DFT results

Formula, Case, Method, Remark, Result
adsorbate-free m-HfO₂(001), "etch step Cl2(g) → Cl (on 1 Hf and 1 O) + Cl (on 2 Hf), with the surface's Hf-O formed, and Hf-O parted (Cl2 breaking its Cl-Cl bond), 1.06 nm² slab cell", ωB97M-V//r2SCAN+rVV10, "not checked against measurements; a barrierless path may exist; a higher saddle may lie on the way; the saddle covers only a later part of the step; the saddle may be that of another motion; the surface is metastable, as it has a lower form", activation barrier (from the start of the path) -0.15 eV; transition-state energy (relative to the separated reactants) -1.43 eV; overall barrier (largest rise from any state to a later one) 0.00 eV
β-Si3N4(0001) with 6.0 NH2 and 6.0 NH per nm², "reaction N-H* + Si(nPr)Cl3 → N-Si(nPr)Cl2* + HCl (first ligand exchange), 1.50 nm² cell", RPBE//r2SCAN+rVV10, r2SCAN+rVV10 missed its lab check on barriers, activation barrier (largest rise from a minimum to a saddle) 1.27 eV; transition-state energy (relative to the separated reactants) 1.52 eV
α-cristobalite SiO2(101) with 4.9 single silanols per nm², "reaction Zr-O-H* + Ti(OMe)4 → Zr-O-Ti(OMe)3* + MeOH (next cycle's ligand exchange; following O-H* + ZrCl4 → O-ZrCl3* + HCl and then O-ZrCl3* + H2O → O-ZrCl2(OH)* + HCl and then O-ZrCl2(OH)* + H2O → O-ZrCl(OH)2* + HCl and then O-ZrCl(OH)2* + H2O → O-Zr(OH)3* + HCl; the grafted Zr is bonded to one O and one OH of the surface), 1.63 nm² cell", rev-vdW-DF2//r2SCAN+rVV10, r2SCAN+rVV10 missed its lab check on barriers, "activation barrier (from the adsorbed state) 0.79 eV; transition-state energy (relative to the separated reactants) -1.11 eV; reverse barrier (from the adsorbed products) 0.75 eV; overall barrier (largest rise from any state to a later one, desorption included) 1.17 eV"
"hydroxylated anatase TiO2(001), with 4.7 terminal OH per nm²", "reaction O-H* + O-Ti(OtBu)3* → (O)2Ti(OtBu)2* + tBuOH (later ligand exchange; following O-H* + Ti(OtBu)4 → O-Ti(OtBu)3* + tBuOH; the grafted Ti is bonded to one O and one OH of the surface), 1.28 nm² cell", r2SCAN+rVV10, this method missed its lab check on barriers, activation barrier 0.19 eV; reverse barrier (from the adsorbed products) 0.03 eV